First-principles data

At the r2SCAN+rVV10 level, the band of the bend of OH bonded to Si (mixed with the Si-O stretch of OH bonded to Si; motion of the slab's own bonds; one mode per cell) on amorphous SiO2 with 2.1 OSiMe3 and 2.1 OH per nm² (1.5 nm² cell) (remark: such values missed their lab check in r2SCAN+rVV10; one small patch, and a learned potential made the glass) shows a band position (harmonic approximation) of 980 1/cm.

According to PBEsol, the band of the O-H stretch of hydrogen-bonded OH bonded to two Hf (2 modes per cell) at the reacting site before the step O-H* + SiCl4 → O-SiCl3* + HCl on hydroxylated (-111) surface of monoclinic HfO2 with 2.3 terminal OH/nm² and 2.3 bridging OH/nm² (1.3 nm² cell) (remark: such values missed their lab check in r2SCAN+rVV10) has an intensity-weighted average harmonic wavenumber of 2684 1/cm.

According to PBEsol, the band of the skeletal bend at CH bonded to two C (mixed with the C-C stretch of CH bonded to two C; 2 modes per cell) at the reacting site after the step Si-H* + SiPh(OMe)3 → Si-SiPh(OMe)2* + MeOH on H–Si(100)(2×1) with one Si–H bond per dimer atom (1.2 nm² cell) (remark: the product may have lower forms) has an intensity-weighted average harmonic wavenumber of 1014 1/cm.

According to rev-vdW-DF2, the band of the S-H stretch of weakly hydrogen-bonded SH2 bonded to Zn (the 3rd highest in wavenumber of 3 such; 2 modes per cell) at the reacting site before the step S-H* + SiMe3(NMe2) → S-SiMe3* + HNMe2 on zinc-blende ZnS(110), with one H2S for each top Zn, a third of them split into SH and H (1.2 nm² cell) has an intensity-weighted average harmonic wavenumber of 2232 1/cm.

At the PBEsol at r2SCAN's lattice level, the H_i–Ga_Al complex in theta-Al2O3 (charge +1, C1 symmetry, local vibrational mode: the highest of 3, mainly a stretch of O-H) (remark: rough, as the stretch pulls hard on its neighbours) shows a vibrational wavenumber in the harmonic approximation using a cell with 100 sites and a single k point of 1395 1/cm.

At the PBEsol level, the band of the bend of NH bonded to two Si (mixed with the rock of CH3 bonded to N; 2 modes per cell) at the reacting site after the step N-H* + Hf(NMe2)4 → N-Hf(NMe2)3* + HNMe2 on β-Si3N4(10-10) surface terminated with 4.5 NH2 and 4.5 NH per nm² (1.3 nm² cell) (remark: such values missed their lab check in r2SCAN+rVV10; the product may have lower forms) shows an intensity-weighted average harmonic wavenumber of 1110 1/cm.